Computed values

Task: estimate the LDA result for Pt4Te (P-421c) (on the lattice of Pt4Se) (remark: doubtful: the average over energy may be far from the value at the Fermi level itself, and can even change the other way).
Answer: N(E) within ~0.2 eV of EF 0.398 states/eV per atom

Task: estimate the PBEsol result for Ir2Ni3Si5 (No. 12).
Answer: N(E) within ~0.2 eV of EF 0.381 states/eV per atom

Task: estimate the PBEsol result for TiScBr6 (R-3).
Answer: N(E) within ~0.2 eV of EF 0.693 states/eV per atom, spin polarisation of the electronic states near the Fermi level 99.97 %, G_VRH 21.17 GPa, Hill Young's modulus EH 49.88 GPa, elastic stiffness coefficient c11 47.69 GPa and elastic stiffness coefficient c12 4.93 GPa

Q: What does r²SCAN+rVV10 give for rutile RuO2 ((001) biaxial strain, ε = -1%)?
A: The N(E) within ~0.2 eV of EF is 0.490 states/eV per atom.

Q: What does rMS-RPBEl give for CuAgNiCo (No. 25)?
A: The N(E) within ~0.2 eV of EF is 0.689 states/eV per atom, the average Fermi velocity is 3.926 10⁵ m/s, the spin polarisation of the electronic states near the Fermi level is -53.84 % and the largest atomic spin magnetic moment is 1.969 μ_B.

Q: What does MS0 give for AuPd3Nb6 (No. 38) (remark: doubtful)?
A: The N(E) within ~0.2 eV of EF is 0.810 states/eV per atom.

Task: estimate the TM result for TaTiPt2 (P4/mmm).
Answer: N(E) within ~0.2 eV of EF 1.101 states/eV per atom and average Fermi velocity 4.219 10⁵ m/s

Q: What does HSE06 give for Gd2BiO2 (I4/mmm) (+1.5% shear strain between [100] and [001])?
A: The N(E) within ~0.2 eV of EF is 0.104 states/eV per atom, the spin polarisation of the electronic states near the Fermi level is -1.60 % and the largest atomic spin magnetic moment is 6.925 μ_B.

Task: estimate the r2SCAN result for TiAu4 (I4/m) (+1.5% uniaxial strain along [100]).
Answer: N(E) within ~0.2 eV of EF 0.626 states/eV per atom

Q: What does HSE06 give for Ba2MgCd4Al3 (P-4m2)?
A: The N(E) within ~0.2 eV of EF is 0.505 states/eV per atom.

Q: What does BEEF-vdW give for Sn3Au4Sb (No. 139)?
A: The N(E) within ~0.2 eV of EF is 0.453 states/eV per atom.

Q: What does SG4 give for Pd2LaBaP2 (No. 164) ((0001) biaxial strain, ε = -1.2%)?
A: The N(E) within ~0.2 eV of EF is 0.262 states/eV per atom, the strain-induced change in total energy is 4.478 meV atom⁻¹ and the average in-plane stress (σxx + σyy)/2 (tensile > 0) is -2.723 GPa.

Q: What does r²SCAN+SOC give for AgPt2Sc (No. 123)?
A: The N(E) within ~0.2 eV of EF is 0.166 states/eV per atom and the average Fermi velocity is 5.339 10⁵ m/s.

Task: estimate the SCAN result for YSe (No. 186).
Answer: N(E) within ~0.2 eV of EF 1.727 states/eV per atom, average Fermi velocity 1.570 10⁵ m/s and relative energy (rocksalt phase = 0) 521.6 meV atom⁻¹

Q: What does WC give for NiFe3 (No. 65)?
A: The N(E) within ~0.2 eV of EF is 1.135 states/eV per atom, the average Fermi velocity is 2.871 10⁵ m/s, the spin polarisation of the electronic states near the Fermi level is -1.36 % and the largest atomic spin magnetic moment is 2.344 μ_B.

Task: estimate the rSCAN result for GaCo2Ge (No. 225) (in the Co2AlGe lattice).
Answer: N(E) within ~0.2 eV of EF 0.315 states/eV per atom, average Fermi velocity 6.363 10⁵ m/s, spin polarisation of the electronic states near the Fermi level 28.75 % and largest atomic spin magnetic moment 0.775 μ_B

Task: estimate the v2-sregTM result for Ge4Si3C (R3m) (+3% biaxial strain in the (11-20) plane).
Answer: N(E) within ~0.2 eV of EF 0.061 states/eV per atom

Task: estimate the r²SCAN+D3(BJ) result for A15 V3Pd (Pm-3n) (+1.12% shear strain between [001] and [110]).
Answer: N(E) within ~0.2 eV of EF 1.491 states/eV per atom, strain-induced change in total energy 0.368 meV atom⁻¹ and shear stress τ 0.809 GPa

Task: estimate the SG4 result for Sc2Nb2Fe2SiGe3 (Cm) (-0.75% biaxial strain in the (100) plane).
Answer: N(E) within ~0.2 eV of EF 0.705 states/eV per atom

Task: estimate the WC result for Fe2CoMn (No. 123) (under uniaxial strain of +1.5% in the [001] direction).
Answer: N(E) within ~0.2 eV of EF 1.028 states/eV per atom, average Fermi velocity 2.158 10⁵ m/s, spin polarisation of the electronic states near the Fermi level 11.91 % and largest atomic spin magnetic moment 2.334 μ_B

Q: What does PBEsol give for Ti3TaP4 (No. 5) (under 12 GPa)?
A: The N(E) within ~0.2 eV of EF is 0.867 states/eV per atom.

Task: estimate the r²SCAN+SOC result for Mo2Zr3HfSi4 (No. 38) ((001) biaxial strain, ε = +1%).
Answer: N(E) within ~0.2 eV of EF 0.334 states/eV per atom

Q: What does r2SCAN give for PtTiSe2Te2 (No. 156)?
A: The N(E) within ~0.2 eV of EF is 0.283 states/eV per atom.

Task: estimate the PBEsol result for Zn4Au4Ge (No. 139).
Answer: N(E) within ~0.2 eV of EF 0.280 states/eV per atom, G_VRH 8.09 GPa, Hill Young's modulus EH 23.76 GPa, elastic stiffness coefficient c11 135.3 GPa, elastic stiffness coefficient c12 129.5 GPa and elastic stiffness coefficient c13 112.2 GPa